Calculated properties

When Lu2In2GaN5 in R-3m, no. 166 is calculated with DFT-PBEsol, the Debye temperature from elastic constants is 417.8 K.
When Ag2HgSiSSe3 in Cm is calculated with BEEF-vdW, the Debye temperature from elastic constants is 150.0 K.
When Rb2AsPS4 in P1, no. 1 is calculated with DFT (LDA), the Debye temperature from elastic constants is 168.9 K.
When NbAu5 in Cmmm is calculated with DFT-PBEsol, the Debye temperature from elastic constants is 182.0 K.